Computed values

Formula & Case & Theory & Remark & ¹⁷O quadrupole coupling constant (C_Q) [MHz] \\
\hline
amorphous InGaZnO4 generated with a cooling rate of 270 K/ps & O atom (bonded to 2 Ga and 1 Zn; 2.78 Å from the defect) at an O vacancy holding one H (charge +1; as H on metal; the missing O was bonded to 1 Ga and 3 Zn; nearest metals Ga at 1.8 Å, Zn at 2.1 Å, Zn at 2.3 Å, Zn at 2.8 Å and Zn at 2.9 Å) & LAK on r2SCAN geometries & such values missed their lab check; a learned potential made the glass & 4.32 \\